{"formula": "orthorhombic Ba2ScTaO6", "sg": "Pmm2", "case": "-1% biaxial strain in the (010) plane", "xc": "GGA-PBEsol", "remark": "doubtful", "hole effective mass (harmonic mean over directions) [m₀]": 1.617}
{"formula": "rhombohedral Ni4AgCuSn2", "sg": "R-3m", "case": "+2.4% uniaxial strain along [1-100]", "xc": "GGA-PBE", "atomic volume [Å³/atom]": 14.2}